First-principles data

the product complex of the gas-phase reaction C6H5NH2 + Si(OCH3)(OSiH3)3 → Si(OH)(OSiH3)3 + C6H5NHCH3, singlet; second reactant: a molecular model of a methoxy group; surface modeled: silica | ωB97X-D3(BJ) | H–N distance (bond broken in the reaction): 1.85 Å | MBO(H–N) for the bond broken during the reaction: 0.08 | C–O distance (bond broken in the reaction): 3.48 Å | MBO(C–O) for the bond broken during the reaction: 0.00 | hydrogen–oxygen distance for the bond that the reaction forms: 0.98 Å | H-O Mayer bond order (bond formed by the reaction): 0.89
gas-phase reaction Mo(CO)5 + cyclo[NHSiH2NHSiH2] → MoH(cyclo[NSiH2NHSiH2])(CO)5, second reactant: a molecular model of a silazane ring of two Si; surface modeled: silicon nitride | ωB97X-D3(BJ) (remark: a structure keeps a stray imaginary mode) | R_H–N (reacting bond in reactant 2): 1.00 Å | MBO of the reacting H–N bond in reactant 2: 0.96